Computed values

amorphous In-Ga-Zn-O (In:Ga:Zn = 2:1:3), O atom (of a hydroxyl; neighbours In at 2.17 Å (which has 6 O), In at 2.28 Å (6 O), In at 2.46 Å (4 O); H at 1.051 Å; 1.05 Å from the defect) at interstitial H (charge -1; as a hydroxyl; nearest metals Zn at 2.4 Å, Zn at 2.5 Å, In at 2.6 Å, In at 2.6 Å and In at 2.7 Å)
functional: HSE06 on r2SCAN geometries
remark: such values missed their lab check; a learned potential made the glass; metals trap two of the electrons, and in HSE06 such forms are almost never as stable as charge +1; includes a lasting rearrangement of the glass; the sign means little, as η is near 1
NQCC C_Q for ¹⁷O: 2.42 MHz
electric field gradient asymmetry parameter: 0.73

amorphous In-Ga-Zn oxide (In:Ga:Zn = 3:1:2), O atom (bonded to 3 In and 1 Ga at 1.89 to 2.64 Å), defect-free, quenched sample 5
functional: HSE06 on r2SCAN geometries
remark: such values missed their lab check; a learned potential made the glass
NQCC C_Q for ¹⁷O: 3.94 MHz

amorphous In-Ga-Zn-O (In:Ga:Zn = 5:1:3), O atom (neighbours Ga at 1.88 Å (which has 5 O), Zn at 1.90 Å (3 O), In at 2.22 Å (6 O), In at 2.51 Å (6 O); 3.14 Å from the defect) at an O vacancy holding one H (charge +1; as H on metal; the missing O was bonded to 1 Ga and 2 Zn; nearest metals Ga at 1.8 Å, Zn at 2.0 Å, Zn at 2.3 Å, Zn at 2.9 Å and Zn at 3.2 Å)
functional: HSE06 on r2SCAN geometries
remark: such values missed their lab check; a learned potential made the glass
NQCC C_Q for ¹⁷O: 3.15 MHz
electric field gradient asymmetry parameter: 0.24

amorphous In-Ga-Zn-O (In:Ga:Zn = 1:3:2), O atom (bonded to 1 Ga and 3 Zn at 1.90 to 2.02 Å), defect-free, melt-quenched sample 3
functional: r2SCAN
remark: such values missed their lab check; a learned potential made the glass
NQCC C_Q for ¹⁷O: 3.00 MHz
electric field gradient asymmetry parameter: 0.89

amorphous In-Ga-Zn-O (In:Ga:Zn = 1:1:2), O atom (bonded to 1 In and 2 Zn; 3.49 Å from the defect) at interstitial H (charge +1; as a hydroxyl; nearest metals In at 2.5 Å, Zn at 2.5 Å, In at 2.7 Å, In at 2.7 Å and Zn at 2.7 Å)
functional: HSE06 on r2SCAN geometries
remark: such values missed their lab check; a learned potential made the glass
NQCC C_Q for ¹⁷O: -2.24 MHz

amorphous oxide of Ga and Zn in the atomic ratio 2:1, O atom (bonded to 3 Ga at 1.82 to 2.20 Å), defect-free, melt-quenched sample 2
functional: r2SCAN
remark: such values missed their lab check; a learned potential made the glass; the sign means little, as η is near 1
NQCC C_Q for ¹⁷O: -4.69 MHz
electric field gradient asymmetry parameter: 0.96

reduced-density amorphous InGaZnO4 (ρ = 5.24 g cm⁻³), O atom (neighbours Ga at 1.89 Å (which has 4 O), Ga at 1.96 Å (4 O), Ga at 2.01 Å (4 O); 1.77 Å from the defect) at an O vacancy (charge +2; the missing O was bonded to 2 Ga and 1 Zn; nearest metals Ga at 1.8 Å, Ga at 2.0 Å, Zn at 2.3 Å, Zn at 3.0 Å and Zn at 3.7 Å)
functional: r2SCAN
remark: such values missed their lab check; a learned potential made the glass; includes a lasting rearrangement of the glass
NQCC C_Q for ¹⁷O: 6.41 MHz
electric field gradient asymmetry parameter: 0.67

amorphous oxide of In and Zn in the atomic ratio 1:2, O atom (bonded to 1 In and 2 Zn; to 2 In and 2 Zn without the defect; 3.08 Å from the defect) at interstitial H (charge -1; as H on metal; nearest metals Zn at 1.5 Å, In at 2.2 Å, Zn at 2.5 Å, In at 2.6 Å and Zn at 2.8 Å)
functional: r2SCAN
remark: such values missed their lab check; a learned potential made the glass; usually not the lowest form at this charge; includes a lasting rearrangement of the glass
NQCC C_Q for ¹⁷O: -2.39 MHz
electric field gradient asymmetry parameter: 0.58

amorphous In-Ga-Zn oxide (In:Ga:Zn = 2:2:1), O atom (bonded to 2 In and 1 Ga at 1.86 to 2.13 Å), defect-free, quenched sample 5
functional: HSE06 on r2SCAN geometries
remark: such values missed their lab check; a learned potential made the glass
NQCC C_Q for ¹⁷O: 4.31 MHz

amorphous In-Ga-Zn-O (In:Ga:Zn = 1:2:1), O atom (bonded to 2 In, 1 Ga and 1 Zn; to 2 In and 1 Ga without the defect; 3.14 Å from the defect) at interstitial H (charge -1; as H on metal; nearest metals Zn at 1.6 Å, Ga at 1.8 Å, In at 3.1 Å, Ga at 3.2 Å and Ga at 3.2 Å)
functional: LAK on r2SCAN geometries
remark: such values missed their lab check; a learned potential made the glass; usually not the lowest form at this charge; the sign means little, as η is near 1
NQCC C_Q for ¹⁷O: -3.21 MHz

amorphous In-Ga-Zn-O (In:Ga:Zn = 5:1:6), O atom (bonded to 2 In and 1 Zn; 2.86 Å from the defect) at interstitial H (charge +1; as a hydroxyl; nearest metals Zn at 2.3 Å, Zn at 2.5 Å, In at 2.5 Å, In at 2.7 Å and In at 2.9 Å)
functional: HSE06 on r2SCAN geometries
remark: such values missed their lab check; a learned potential made the glass
NQCC C_Q for ¹⁷O: 4.97 MHz

amorphous In-Ga-Zn-O (In:Ga:Zn = 3:1:1), O atom (bonded to 3 In and 1 Zn; 2.86 Å from the defect) at an O vacancy (charge +2; the missing O was bonded to 3 In and 1 Ga; nearest metals Ga at 2.1 Å, In at 2.5 Å, In at 2.5 Å, In at 2.7 Å and In at 3.3 Å)
functional: HSE06 on r2SCAN geometries
remark: such values missed their lab check; a learned potential made the glass
NQCC C_Q for ¹⁷O: 2.21 MHz

amorphous In-Ga-Zn-O (In:Ga:Zn = 2:1:1), O atom (bonded to 2 In and 1 Ga at 1.85 to 2.09 Å), defect-free, melt-quenched sample 6
functional: HSE06 on r2SCAN geometries
remark: such values missed their lab check; a learned potential made the glass
NQCC C_Q for ¹⁷O: 4.79 MHz

amorphous In-Ga-Zn oxide (In:Ga:Zn = 2:1:2), O atom (bonded to 2 Ga and 2 Zn; 2.81 Å from the defect) at an O vacancy (charge +2; the missing O was bonded to 1 In and 2 Ga; nearest metals Ga at 2.6 Å, In at 2.7 Å, Ga at 2.8 Å, Zn at 3.3 Å and Ga at 3.3 Å)
functional: HSE06 on r2SCAN geometries
remark: such values missed their lab check; a learned potential made the glass
NQCC C_Q for ¹⁷O: -2.55 MHz

amorphous In-Ga-Zn-O (In:Ga:Zn = 4:1:1), O atom (bonded to 3 In at 2.06 to 2.18 Å), defect-free, melt-quenched sample 1
functional: HSE06 on r2SCAN geometries
remark: such values missed their lab check; a learned potential made the glass
NQCC C_Q for ¹⁷O: 6.08 MHz

amorphous In-Ga-Zn-O (In:Ga:Zn = 4:2:3), O atom (bonded to 1 In and 3 Zn at 1.96 to 2.20 Å), defect-free, melt-quenched sample 5
functional: r2SCAN with semicore states
remark: such values missed their lab check; a learned potential made the glass
NQCC C_Q for ¹⁷O: 1.43 MHz